PET-OMat-S (machine-learned potential) gives BaSr2In (I4/mmm, no. 139) a shear modulus (Hill average) of 7.65 GPa, a Young's modulus (Hill average) of 19.19 GPa, an elastic constant C11 of 29.52 GPa, an elastic constant C12 of 5.34 GPa, an elastic constant C13 of 8.62 GPa and an elastic constant C33 of 15.81 GPa.
DD-RSH-CAM gives MgAl2Te4 (R-3m, no. 166) a calculated band gap of 1.53 eV.
mBJ predicts that CaHgI2 (R-3m) has a hole mass (harmonic mean over directions) of 2.916 m_e.
r2SCAN predicts that AgBiO2 (C2/m, no. 12) has a lowest optical phonon at the zone centre (negative if imaginary) of 47.95 cm⁻¹, a mean electronic relative permittivity of 5.552 and a long-wavelength refractive index (mean over directions) of 2.356.